First-principles data

formula; method; initial-state Bi-N bond length for the ligand that is lost [Å]; total Wiberg-Mayer bond order to the leaving ligand; relaxed stretching force constant of the bond being broken [N/m]; Bader charge of the leaving ligand in the reactant [e]; non-ZPE-corrected dissociation energy to fragments in their unrelaxed geometries [kJ/mol]
the gas-phase reaction Bi(NHMe)3 → Bi(NHMe)2 + NHMe; PBE0-D3(BJ); 2.134; 0.84; 217; -0.47; 240